Simulation summary

We ran PBEsol + Landauer transport on an hcp Ti(0001) – CsCl-type RuAl(110) heterointerface (listed from the bottom up, matched at 10:6 surface cells, strained by up to 0.8%, each crystal's close-packed rows turned from the last one's by 19°) (remark: the same calculation in r2SCAN missed its lab check on sharp joins of pure metals; an idealized interface; may not be converged) and found that its RA is 3.34 fΩ m², its R̄ (incident from bottom Ti) is 67.9 %, its mean interface reflection probability for electrons from the upper RuAl is 83.4 % and its area-normalized Landauer conductance is 0.2264 ×10¹⁵ S/m².
When the Σ53 (950)[001] symmetric tilt grain boundary in bcc Ta is calculated with PBEsol with spin–orbit coupling + Landauer transport (remark: the same calculation in r2SCAN missed its lab check; may depend on the cell's size), the RA is 0.655 fΩ m², the mean reflection coefficient for electrons is 53.8 % and the area-normalized Landauer conductance is 0.8213 ×10¹⁵ S/m².
We ran r2SCAN molecular dynamics on the recoil ejection of Cl from the surface of Cl-substituted H:Si(100)-(2×1) (5.1 Cl/nm² replacing H, originally one H per dimer atom) (kick along the outward normal to the Cl atom, which has 1 Cl-Si bond to the surface and is outermost, 1.18 nm² cell at 0 K, one trajectory after a recoil of 5.07 eV) and found that its Cl kinetic energy perpendicular to the surface at 10.16 fs is 4.10 eV, its Cl kinetic energy perpendicular to the surface at 22.5 fs is 2.73 eV, its Cl kinetic energy perpendicular to the surface at 37.9 fs is 1.62 eV, its Cl kinetic energy perpendicular to the surface at 55.5 fs is 0.93 eV and its Cl kinetic energy perpendicular to the surface at 81.9 fs is 0.56 eV.
We ran r2SCAN molecular dynamics on the aluminum recoil atom in alumina (corundum structure, bonded to 6 O, 190-atom cell at 0 K, kicked about 3° off the line of one of its bonds, towards that neighbour, 3° from pointing at a bonded neighbour, 115° from the c axis, on a line that passes 0.1 Å from the O atom 1.9 Å ahead, one trajectory after a recoil of 39.1 eV) and found that its final number of aluminum vacancies (V_Al) is 0.00, its final number of oxygen vacancies (V_O) is 1, its residual misplaced atom count (interstitial, shifted or anti-site) is 2, its number of same-species replacements is 0.00 and its distance between the initial and final positions of the primary knock-on atom (PKA) is 0.1 Å.
We ran r2SCAN-D4/SMD//B3LYP-D4 on the aqueous cleavage of the Si-C bond of Si(OH)3-C2H5 (a cluster model of a low-k film, as made or after a plasma) by F⁻ (3 further explicit waters, etchant at 1 mol/L, associative path) (remark: this method missed its lab check; the change with temperature is unreliable) and found that its lg(k/s⁻¹) per bond from Eyring theory at 80 °C and c(etchant) = 1 mol/L is -11.6.
When an isolated 0.99 nm thick (0001) slab of cobalt (P6_3/mmc, No. 194) (5 atomic layers) is calculated with r2SCAN on rescaled PBEsol geometries (remark: a lower magnetic state may have been missed), the density of states at the Fermi level is 0.861 states/(eV atom).
We ran DFT (r2SCAN) on Ti at the coincidence interface between Cu(111) and bcc Ta(110) (substituting on the most compressed Cu site, one solute atom per 0.78 nm², matched at 14:10 surface cells, rotated by 10.2°, Ta strained by 3.1% and -2.7%) (remark: not checked against measurements; an idealized interface, with no sites tried inside the Ta) and found that its impurity segregation energy with respect to the substitutional position in bulk Cu (negative = attractive) is -0.05 eV.
When an O atom (bonded to 1 In, 1 Ga and 1 Zn at 1.82 to 2.03 Å) in amorphous In-Ga-Zn oxide (In:Ga:Zn = 4:2:3) (defect-free, quenched sample 4) is calculated with HSE06 on r2SCAN geometries (remark: such values missed their lab check; a learned potential made the glass), the ¹⁷O quadrupole coupling C_Q (eQV_zz/h) is 4.63 MHz.
When a surface In atom (bonded to 3 P, and to O of the adsorbate; 0.5 Å below the adsorbate-free surface's top heavy atom; one of 2 alike) beside the adsorbed product of the step MoO2Cl2 → MoO2Cl* + Cl* on bare (110) face of InP (coverage 0.68 per nm²) is calculated with r2SCAN+rVV10 (remark: the product may have lower forms), the minimum bond distance r_min(In–P) is 2.51 Å, the max. In-P bond distance is 2.54 Å and the r(In_surf–O_ads) is 2.39 Å.
We ran r2SCAN+rVV10 on the band of the C-H stretch of CH3 bonded to N (one mode per cell) at the reacting site after the step Hf(NEtMe)4 → Hf(NEtMe)3* + NEtMe* on bare α-quartz SiO2(0001), closed by siloxane bridges (1.4 nm² cell) (remark: such values missed their lab check in r2SCAN+rVV10; the product may have lower forms) and found that its band position (harmonic approximation) is 2919 cm-1, its anharmonic frequency (Morse estimate) is 2791 cm-1 and its harmonic frequency of the deuterated isotopologue (D replacing H) is 2102 cm-1.
We ran hybrid DFT (HSE06) on a Cl dopant on a C site (Cl_{C}) in 3C-silicon carbide (in its lowest form at each charge) (remark: not checked against measurements) and found that its isotropic elastic dipole in charge state +1 with the Fermi level at the VBM (positive for lattice expansion) is 15.6 eV.
We ran r2SCAN-D4//ωB97X-D3(BJ) on gaseous Mo(NH2) (name: amidomolybdenum) (remark: not checked against measurements) and found that its E(neutral) − E(anion) at the anion's equilibrium geometry is 0.39 eV.
When substitutional Ru at the Al site 2.1 Å below the Al/Ni-terminated NiAl(110) surface is calculated with rev-vdW-DF2 (remark: this method missed its lab check on pure metals), the formation energy of substitutional Ru on the Al site (referenced to the elemental solids) is 1.90 eV and the segregation energy relative to the equivalent site 4.2 Å below the surface (negative if this site is favored) is -0.15 eV.
When ScCl2* → ScCl* + Cl* on Al/Sc-terminated Al3Sc(111) is calculated with harmonic transition-state theory on r2SCAN+rVV10//rev-vdW-DF2 (remark: the same calculation in rev-vdW-DF2 missed its lab check on barriers), the log₁₀ of the forward rate constant kf (s⁻¹) at 200 °C is 2.8, the log₁₀ of the forward rate constant kf (s⁻¹) at 300 °C is 4.5, the log₁₀ of the forward rate constant kf (s⁻¹) at 400 °C is 5.7 and the log10 of the backward rate constant in site⁻¹ s⁻¹ at 300 °C and unit coverages is 12.2.
When the breaking of the Ge-Si bond in a cluster model of SiGe, Ge(GeH3)2(OH)-SiH3, on reaction with F⁻ in the aqueous phase (3 further explicit waters, etchant at 1 mol/L, direct path with no adduct) is calculated with r2SCAN-D4/SMD//B3LYP-D4 (remark: this method missed its lab check; no saddle was found, so a constrained structure stands in for it), the Gibbs energy at 25 °C of transition state 1 (Ge–F formation with Ge–Si scission) with respect to the infinitely separated reactants is 136.0 kJ/mol.
When an In atom (neighbours O at 2.06, 2.07, 2.11, 2.19 and 2.26 Å; nearest metal Ga at 3.04 Å) in indium gallium oxide (amorphous, 3 In per 1 Ga) (defect-free, quenched sample 4) is calculated with DFT (r2SCAN) (remark: not checked against measurements; a learned potential made the glass), the initial-state contribution to the In 1s binding energy shift from the average over In atoms in the defect-free film is 0.15 eV.
We ran rev-vdW-DF2 on C2H6* → C2H5* + H* on Al/Rh-terminated RhAl(110) (remark: this method missed its lab check) and found that its activation energy from the adsorbed reactant is 0.79 eV and its transition-state energy relative to the gas-phase reactant is 0.55 eV.
When titanium at the coincidence-lattice interface of copper (111) with the nitrogen-terminated (0001) face of WC-type TaN (one solute atom per 0.66 nm², matched at 4:3 surface cells, rotated by 30°, TaN strained by -0.6% and -0.6%) is calculated with DFT (r2SCAN) (remark: this method missed its lab check; an idealized interface, with no sites tried inside the TaN; the two sides sheared, so it depends on the coverage; the fracture surfaces are metastable), the Rice-Wang strengthening energy per solute atom (positive = strengthening, negative = embrittling), solute remaining on the TaN surface is -1.07 eV and the ΔW_sep (solute on the TaN fracture surface) is -0.26 J/m2.
We ran harmonic transition-state theory on r2SCAN+rVV10//rev-vdW-DF2 on the dissociation step *CHCN → *CH + *CN on the (100) facet of TiN terminated by both N and Ti (remark: the same calculation in rev-vdW-DF2 missed its lab check on barriers) and found that its log₁₀ of the forward rate constant kf (s⁻¹) at 200 °C is -11.9, its log₁₀ of the forward rate constant kf (s⁻¹) at 300 °C is -7.5, its log₁₀ of the forward rate constant kf (s⁻¹) at 400 °C is -4.3 and its log10 of the backward rate constant in site⁻¹ s⁻¹ at 300 °C and unit coverages is 2.5.
When the aqueous cleavage of the Si-F bond of Si(OSiH3)3-F (a cluster model of fluorinated SiO2) by HO2⁻ (keeping its O-O bond) (3 further explicit waters, etchant at 1 mol/L, associative path) is calculated with B3LYP-D4/C-PCM (remark: this method missed its lab check), the ΔG at 25 °C from the lower to the upper of the two points defining the ωB97M-V barrier is 26.8 kJ/mol.
We ran ωB97M-V//ωB97X-D3(BJ) on the gas-phase dissociative ionization e⁻ + Ru(chd)(CO) → Ru(chd)⁺ + CO + 2 e⁻ (chd: 1,3-cyclohexadiene) (remark: not checked against measurements; far from the other functionals) and found that its minimum energy thermochemically required for the reaction at 0 K is 8.17 eV.
When an isolated pair of neutral Al and Ba atoms (lowest electronic state found, head-on collision, by centre-of-mass energy) is calculated with scalar-relativistic ωB97M-V (remark: not checked against measurements), the closest-approach distance at 1000 eV is 0.554 Å and the closest-approach distance at 3000 eV is 0.3714 Å.
We ran B2GP-PLYP-D3(BJ)//ωB97X-D3(BJ) on the gas-phase dissociative ionization e⁻ + Si(NH2)(NMe2)3 → Si(NH2)(NMe2)2 + NMe2⁺ + 2 e⁻ (remark: not checked against measurements; a ground state's spin is unsure; the ion is taken intact, though it has a lower isomer) and found that its minimum energy thermochemically required for the reaction at 0 K is 13.03 eV.
When one Ta atom on free-standing pristine monolayer 1H-MoS2 is calculated with rev-vdW-DF2 on r2SCAN+rVV10 geometries (remark: not checked against measurements; a lower state that displaces an atom of the sheet isn't counted), the activation energy for penetration of the sheet from its lowest-energy site is 2.11 eV.
We ran scalar-relativistic r2SCAN on the Ru–Ag pair (neutral atoms, isolated) (lowest electronic state found, spin-unrestricted) and found that its net unpaired electron count at an internuclear distance of 0.35 Å is 5, its net unpaired electron count at an internuclear distance of 0.4 Å is 3, its net unpaired electron count at an internuclear distance of 0.45 Å is 3, its net unpaired electron count at an internuclear distance of 0.7 Å is 3, its net unpaired electron count at an internuclear distance of 0.8 Å is 3 and its net unpaired electron count at an internuclear distance of 0.9 Å is 3.
We ran rev-vdW-DF2 on the reaction Al(Me-amd)* → Al* + Me-amd* on Al-terminated θ-CuAl2(001) precovered with 8.2 N per nm² (1.46 nm² cell, Me-amd: N,N'-dimethylacetamidinate) (remark: the saddle has no imaginary mode on a rigid slab; the surface itself rearranges; the search may have missed a lower arrangement of the layer; may include a further rebuilding of the surface; the barrier may be too low, as DFT didn't follow the whole path; DFT didn't follow the whole path) and found that its stretched Al-N bond length in the TS geometry (bond breaking) is 2.89 Å and its zero-point energy contribution to the forward activation barrier is 0.01 eV.
We ran ωB97M-V/C-PCM//B3LYP-D4 on aqueous hydrolysis of the silicon–nitrogen bond by H2O in silicon nitride modeled as the Si(NH2)2F-NHSiH3 cluster (1 further explicit water, in pure water, associative path) (remark: this method missed its lab check) and found that its Gibbs energy change ΔG for forming the prereaction complex from the separated reactants at 25 °C is 21.0 kJ/mol, its free energy of activation from the separated reactants to the first transition state at 25 °C (Si–O bond formation with 2 hydrogen transfers) is 73.8 kJ/mol, its Gibbs energy change from the separated reactants to the first intermediate (adduct) at 25 °C is -23.2 kJ/mol, its Gibbs free energy change from the separated reactants to the second intermediate, an adduct, at 25 °C is 53.6 kJ/mol, its ΔG(INT3, adduct) vs. separated reactants at 25 °C is 34.9 kJ/mol and its ΔG‡ of TS4 (Si–N bond scission) measured from the separated reactants at 25 °C is 41.1 kJ/mol.
We ran a collision-limit estimate on r2SCAN-D4//PBE0-D3(BJ) on the gas-phase reaction Co(C2Me2)(CO)2(NO) → Co(CO)2(NO) + butyne (C2Me2: 2-butyne, butyne: 2-butyne) (remark: not checked against measurements; the functionals disagree widely; the program warned about an electronic state) and found that its log₁₀ of the upper-bound high-pressure-limit rate coefficient in s⁻¹ at 200 °C is 4.7, its log₁₀ of the upper-bound high-pressure-limit rate coefficient in s⁻¹ at 300 °C is 7.1 and its log₁₀ of the upper-bound high-pressure-limit rate coefficient in s⁻¹ at 400 °C is 8.7.
We ran hybrid DFT (HSE06) on wurtzite AlN with 8.33% Ga and 8.33% La on the cation sublattice (stress-free, one quasi-random Al40Ga4La4N48 cell) (remark: the same calculation in r2SCAN+rVV10 missed its lab check) and found that its electromechanical coupling coefficient k_t² is 6.3 %.
We ran rev-vdW-DF2//r2SCAN+rVV10 on 3-hexyne adsorbed on clean Mo(110) (1.12 nm² cell) (remark: this method missed its lab check on desorption) and found that its energy of molecular adsorption, with negative values meaning bound is -4.14 eV.
We ran ωB97X-D3(BJ) on gaseous W(CO)4(SMe2) (name: tetracarbonyl(dimethyl sulfide)tungsten) and found that its ZPE correction is 3.043 eV.
We ran PW6B95-D3(BJ)//ωB97X-D3(BJ) on the protolytic elimination of H2 from GeH4 + HI to form GeH3I in the gas phase and found that its heat of reaction ΔH at 298 K is -65.9 kJ/mol.